Simulation summary

Task: estimate the MS-PBEl result for CuZnGaSe$_{3}$ (Cm, no. 8) (remark: doubtful: it includes the strain energy of another functional's geometry).
Answer: heat of formation -0.5 eV per atom

Task: estimate the PBEsol result for Rb$_{2}$TiBrCl$_{5}$ (I4mm, no. 107) (uniaxial strain ∥ [110]: +2.25%, transverse dimensions constant).
Answer: E$_{strained}$ − E$_{unstrained}$ 0.803 meV per atom and uniaxial tensile stress (negative in compression) 0.416 GPa

Q: What does r²SCAN give for MgZr$_{4}$N$_{5}$ (Immm, no. 71) (biaxial ε$_{∥}$ = +3%, (001) plane)?
A: The longest Mg bond length in the first coordination shell is 2.335 Å and the lattice strain Δd/d$_{0}$ of the (001) planes is -1.587 %.

Q: What does vdW-DF give for Sc$_{3}$NiCu$_{2}$Al$_{3}$ (P$\bar{6}$2m, no. 189) (remark: doubtful: it includes the strain energy of another functional's geometry)?
A: The heat of formation is -0.5 eV per atom.

Q: What does GLLB-SC give for Na$_{5}$HF$_{4}$ (C2/m, no. 12)?
A: The calculated band-gap energy is 8.8 eV.

Q: What does RS-DDH give for C$_{10}$H$_{10}$F$_{6}$IN$_{2}$P (C2/m, no. 12)?
A: The calculated band-gap energy is 6.5 eV.

Task: estimate the HSE06 result for Ag2CoSiTe4 (I-42m) (+1.6% biaxial strain in the (001) plane).
Answer: net spin moment 0.4 μB per atom

Q: What does r²SCAN give for ordered Mg$_{0.5}$Zn$_{0.5}$S (P3m1, no. 156) (remark: without LO-TO splitting)?
A: The maximum zone-center phonon frequency (no LO-TO splitting) is 367 1/cm.

Task: estimate the GW (G₀W₀@r2SCAN) result for PF$_{3}$ (phosphorus trifluoride) (Ama2, no. 40) (external pressure of 2 GPa).
Answer: calculated band-gap energy 10.0 eV

Q: What does PBEsol give for Cu$_{2}$RhCo$_{4}$Ni (P4/mmm, no. 123) (at the lattice parameters of Ir$_{2}$RhCo$_{4}$Ni)?
A: The density of states N(E) averaged over approximately E$_{F}$ ± 0.2 eV is 1.514 states/eV per atom, the spin polarization near E$_{F}$ is -74.87 %, the largest on-site spin moment is 1.711 μ_B and the orbital moment of the most magnetic element is 0.109 μ_B.

Q: What does TPSS give for Pb$_{2}$FeTaO$_{6}$ (lead iron tantalate) (P4/mmm, no. 123) (remark: not the ground state)?
A: The calculated band-gap energy is 0.0 eV.

Q: What does HSE06 give for Hf$_{4}$InGe (Cmmm, no. 65)?
A: The density of states N(E) averaged over approximately E$_{F}$ ± 0.2 eV is 0.379 states/eV per atom.